At the r2SCAN level, the Mo interstitial in gallium aluminum nitride GaAl7N8 (space group Cm) (ordered alloy) (remark: the guest may have taken a host atom's site) shows a nearest-neighbour Mo–N distance, charge state +5 of 1.91 Å.